Formula	Symmetry	Case	Functional	Remark	Result	experiment
YPtBi (110) surface	F-43m, No. 216	4.8 Å film	GGA-PBEsol	doubtful: it includes the strain energy of another functional's geometry	surface energy per unit area 1.10 J/m²	-
NbWMo2S8	Pmm2, No. 25	neutral tungsten interstitial (W_{i}), 24-atom cell	optB88-vdW	-	near-Fermi-level density of states (DOS, window half-width ≈ 0.4 eV) 0.216 states/eV per atom	-
CoNiCuAl3	Amm2, No. 38	-	GGA-PBEsol	-	volume per atom 11.9 Å³/atom	-
HfZrS3Te	Cm, No. 8	two-dimensional structure, 1 layer	r²SCAN	-	VBM depth below vacuum 5.23 eV	-
GeSSe	P3m1, No. 156	two-dimensional structure, 3 layers	r²SCAN+D3(BJ)	doubtful	electron affinity (EA) 5.53 eV	-
Ca2Au2Pb	P4/mbm	(100) surface, 4.0 Å film	WC	doubtful: it includes the strain energy of another functional's geometry	surface energy per unit area 0.89 J/m²	-
WReS4	Cm, No. 8	two-dimensional structure, 1 layer	GGA-PBEsol	-	work function φ 4.31 eV	-
GdS	Fm-3m	-	GGA-PBEsol	not the ground state	a 5.524 Å	a = 5.566 Å (cubic)
HfTiO4	P21/m	(010) surface, 7.3 Å film	GGA-PBE	-	electron affinity (EA) 3.93 eV	-
AlB2-type ZrB2	P6/mmm, No. 191	-	GGA-PBE	-	near-Fermi-level density of states (DOS, window half-width ≈ 0.4 eV) 0.094 states/eV per atom	-
Ag2CuAl	P3m1, No. 156	-	EAM (force field)	without LO-TO splitting	highest phonon wavenumber at q = 0 (without LO–TO splitting) 261 cm⁻¹	-
BaGa2H2	P-3m1, No. 164	carbon-for-hydrogen substitution (C_{H}), 1 in 12	DFT-LDA	doubtful: it includes the strain energy of another functional's geometry	energy of substitution 5.38 eV	-